Compound; Symmetry; Theory; Result
Mg14ZrCu; Amm2; DFT (r2SCAN); "imaginary part of the interband dielectric function at 3 eV 6.7; imaginary part of the interband dielectric function at 5 eV 1.5"
ZnIrCaGe2; I-4m2, #119; DFT (r2SCAN); "imaginary part of the interband dielectric function at 0.5 eV 52; imaginary part of the interband dielectric function at 0.75 eV 39; imaginary part of the interband dielectric function at 1 eV 30; imaginary part of the interband dielectric function at 1.25 eV 22; imaginary part of the interband dielectric function at 1.5 eV 14; imaginary part of the interband dielectric function at 2 eV 9.3"
GaLa3O; Pm-3m, #221; r²SCAN+rVV10; "imaginary part of the interband dielectric function at 0.5 eV 31; imaginary part of the interband dielectric function at 0.75 eV 32; imaginary part of the interband dielectric function at 1 eV 29; imaginary part of the interband dielectric function at 1.25 eV 26; imaginary part of the interband dielectric function at 1.5 eV 30; imaginary part of the interband dielectric function at 2 eV 19"
LaHg2; P6/mmm; DFT (r2SCAN); "imaginary part of the interband dielectric function at 3 eV 12; imaginary part of the interband dielectric function at 5 eV 7.7"
Pd5CaSi2; Immm, #71; DFT (r2SCAN); "imaginary part of the interband dielectric function at 3 eV 9.0; imaginary part of the interband dielectric function at 5 eV 4.9"
AuV4GeN2; P-6m2, #187; DFT (r2SCAN); "imaginary part of the interband dielectric function at 3 eV 13; imaginary part of the interband dielectric function at 5 eV 9.2"
PtRhZrMg; F-43m, #216; DFT (r2SCAN); "imaginary part of the interband dielectric function at 3 eV 12; imaginary part of the interband dielectric function at 5 eV 11"
Al5ZnRu4; P4/mmm, #123; DFT (r2SCAN); "imaginary part of the interband dielectric function at 0.5 eV 53; imaginary part of the interband dielectric function at 0.75 eV 41; imaginary part of the interband dielectric function at 1 eV 17; imaginary part of the interband dielectric function at 1.25 eV 12; imaginary part of the interband dielectric function at 1.5 eV 8.6; imaginary part of the interband dielectric function at 2 eV 13"
CoHf2As2; P6_3/mmc, #194; DFT (r2SCAN); "imaginary part of the interband dielectric function at 0.5 eV 24; imaginary part of the interband dielectric function at 0.75 eV 31; imaginary part of the interband dielectric function at 1 eV 31; imaginary part of the interband dielectric function at 1.25 eV 27; imaginary part of the interband dielectric function at 1.5 eV 28; imaginary part of the interband dielectric function at 2 eV 25"
GaAg2Ca2; Immm, #71; DFT (r2SCAN); "imaginary part of the interband dielectric function at 3 eV 3.6; imaginary part of the interband dielectric function at 5 eV 4.1"
Al3RuBa; Pm-3m, #221; DFT (r2SCAN); "imaginary part of the interband dielectric function at 3 eV 15; imaginary part of the interband dielectric function at 5 eV 10"
Ca3NiZn; C2/m; DFT (r2SCAN); "imaginary part of the interband dielectric function at 0.5 eV 68; imaginary part of the interband dielectric function at 0.75 eV 33; imaginary part of the interband dielectric function at 1 eV 32; imaginary part of the interband dielectric function at 1.25 eV 26; imaginary part of the interband dielectric function at 1.5 eV 17; imaginary part of the interband dielectric function at 2 eV 10"
Ga3Pt4La2; Cmce, #64; DFT (r2SCAN); "imaginary part of the interband dielectric function at 3 eV 14; imaginary part of the interband dielectric function at 5 eV 8.7"
Ir6ScY5; Cmmm, #65; DFT (r2SCAN); "imaginary part of the interband dielectric function at 0.5 eV 92; imaginary part of the interband dielectric function at 0.75 eV 71; imaginary part of the interband dielectric function at 1 eV 41; imaginary part of the interband dielectric function at 1.25 eV 26; imaginary part of the interband dielectric function at 1.5 eV 18; imaginary part of the interband dielectric function at 2 eV 9.4"
NbInTe2; P-6m2, #187; r²SCAN+rVV10; "imaginary part of the interband dielectric function at 0.5 eV 46; imaginary part of the interband dielectric function at 0.75 eV 44; imaginary part of the interband dielectric function at 1 eV 13; imaginary part of the interband dielectric function at 1.25 eV 7.7; imaginary part of the interband dielectric function at 1.5 eV 7.3; imaginary part of the interband dielectric function at 2 eV 13"
plutonium monoantimonide; P4/mmm, #123; r²SCAN+rVV10; "imaginary part of the interband dielectric function at 0.5 eV 33; imaginary part of the interband dielectric function at 0.75 eV 26; imaginary part of the interband dielectric function at 1 eV 24; imaginary part of the interband dielectric function at 1.25 eV 23; imaginary part of the interband dielectric function at 1.5 eV 25; imaginary part of the interband dielectric function at 2 eV 18"
AlGa5Mg; P4/mmm, #123; DFT (r2SCAN); "imaginary part of the interband dielectric function at 0.5 eV 128; imaginary part of the interband dielectric function at 0.75 eV 96; imaginary part of the interband dielectric function at 1 eV 55; imaginary part of the interband dielectric function at 1.25 eV 38; imaginary part of the interband dielectric function at 1.5 eV 48; imaginary part of the interband dielectric function at 2 eV 34"
Au8Cu4Ca; I4/mmm, #139; DFT (r2SCAN); "imaginary part of the interband dielectric function at 0.5 eV 118; imaginary part of the interband dielectric function at 0.75 eV 85; imaginary part of the interband dielectric function at 1 eV 48; imaginary part of the interband dielectric function at 1.25 eV 25; imaginary part of the interband dielectric function at 1.5 eV 16; imaginary part of the interband dielectric function at 2 eV 8.9"
CoSmSi3; I4mm, #107; DFT (r2SCAN); "imaginary part of the interband dielectric function at 3 eV 17; imaginary part of the interband dielectric function at 5 eV 12"
Fe3ZrGe2; P6_3/mmc, #194; DFT (r2SCAN); "imaginary part of the interband dielectric function at 3 eV 11; imaginary part of the interband dielectric function at 5 eV 9.9"
Pt4Rh4W; P1, #1; DFT (r2SCAN); "imaginary part of the interband dielectric function at 0.5 eV 215; imaginary part of the interband dielectric function at 0.75 eV 127; imaginary part of the interband dielectric function at 1 eV 84; imaginary part of the interband dielectric function at 1.25 eV 67; imaginary part of the interband dielectric function at 1.5 eV 54; imaginary part of the interband dielectric function at 2 eV 38"
IrRhVTa; I-4m2, #119; DFT (r2SCAN); "imaginary part of the interband dielectric function at 0.5 eV 85; imaginary part of the interband dielectric function at 0.75 eV 38; imaginary part of the interband dielectric function at 1 eV 30; imaginary part of the interband dielectric function at 1.25 eV 29; imaginary part of the interband dielectric function at 1.5 eV 32; imaginary part of the interband dielectric function at 2 eV 27"
In3Rh2La3Ge; P-62m, #189; DFT (r2SCAN); "imaginary part of the interband dielectric function at 3 eV 17; imaginary part of the interband dielectric function at 5 eV 7.5"
Mg3V2Al18; Fd-3m; DFT (r2SCAN); "imaginary part of the interband dielectric function at 0.5 eV 82; imaginary part of the interband dielectric function at 0.75 eV 70; imaginary part of the interband dielectric function at 1 eV 77; imaginary part of the interband dielectric function at 1.25 eV 69; imaginary part of the interband dielectric function at 1.5 eV 55; imaginary part of the interband dielectric function at 2 eV 36"
Ga6InZn2; C2/m, #12; DFT (r2SCAN); "imaginary part of the interband dielectric function at 0.5 eV 137; imaginary part of the interband dielectric function at 0.75 eV 110; imaginary part of the interband dielectric function at 1 eV 80; imaginary part of the interband dielectric function at 1.25 eV 68; imaginary part of the interband dielectric function at 1.5 eV 62; imaginary part of the interband dielectric function at 2 eV 28"
HfGa; Cmcm; DFT (r2SCAN); "imaginary part of the interband dielectric function at 3 eV 12; imaginary part of the interband dielectric function at 5 eV 9.7"
CuRh3Y2Si4; P-4m2, #115; DFT (r2SCAN); "imaginary part of the interband dielectric function at 3 eV 7.7; imaginary part of the interband dielectric function at 5 eV 7.0"
PuEuF6; R-3m, #166; r²SCAN+U; "imaginary part of the interband dielectric function at 0.5 eV 0.24; imaginary part of the interband dielectric function at 0.75 eV 0.15; imaginary part of the interband dielectric function at 1 eV 0.02; imaginary part of the interband dielectric function at 1.25 eV 0.08; imaginary part of the interband dielectric function at 1.5 eV 0.05; imaginary part of the interband dielectric function at 2 eV 0.14"
Cu2TiZr3; P4mm, #99; DFT (r2SCAN); "imaginary part of the interband dielectric function at 3 eV 11; imaginary part of the interband dielectric function at 5 eV 9.0"
CoPtGa2; P4/mmm; DFT (r2SCAN); "imaginary part of the interband dielectric function at 3 eV 11; imaginary part of the interband dielectric function at 5 eV 8.6"
SnIrRhSc; I-4m2, #119; DFT (r2SCAN); "imaginary part of the interband dielectric function at 3 eV 16; imaginary part of the interband dielectric function at 5 eV 13"
La8Ag; I4/mmm; DFT (r2SCAN); "imaginary part of the interband dielectric function at 0.5 eV 131; imaginary part of the interband dielectric function at 0.75 eV 90; imaginary part of the interband dielectric function at 1 eV 67; imaginary part of the interband dielectric function at 1.25 eV 50; imaginary part of the interband dielectric function at 1.5 eV 35; imaginary part of the interband dielectric function at 2 eV 22"